First-principles data

* oxygen vacancy in amorphous Ga–Zn–O (Ga:Zn = 1:5), number of atoms: 150, sample index: 3: DD-PBE0 + transition-state theory with r2SCAN prefactors (remark: a learned potential made the glass; not checked against measurements) log10 of the defect's diffusivity in cm²/s (at 100 °C, Fermi level at the conduction band minimum, with trapping at charge 0) -45.0, log10 of the defect's diffusivity in cm²/s (at 200 °C, Fermi level at the conduction band minimum, with trapping at charge 0) -35.9, log10 of the defect's diffusivity in cm²/s (at 300 °C, Fermi level at the conduction band minimum, with trapping at charge 0) -30.0, log10 of the defect's diffusivity in cm²/s (at 400 °C, Fermi level at the conduction band minimum, with trapping at charge 0) -25.8
* H interstitial in low-density amorphous InGaZnO4 (5.53 g/cm³), number of atoms: 168, sample index: 4: HISS + transition-state theory with r2SCAN prefactors (remark: a learned potential made the glass; the activation energy is too high, to judge by measurements; corrected for the glass's own relaxation) log10 of the defect's diffusivity in cm²/s (at 100 °C, Fermi level at the conduction band minimum, with trapping at charge -1) -19.2, log10 of the defect's diffusivity in cm²/s (at 200 °C, Fermi level at the conduction band minimum, with trapping at charge -1) -15.5, log10 of the defect's diffusivity in cm²/s (at 300 °C, Fermi level at the conduction band minimum, with trapping at charge -1) -13.1, log10 of the defect's diffusivity in cm²/s (at 400 °C, Fermi level at the conduction band minimum, with trapping at charge -1) -11.4